optPBE-vdW run on NbRh [P21/m], (010) surface, 11.4 Å film (remark: doubtful: it includes the strain energy of another functional's geometry) finished: E_surf = 2.35 J/m^2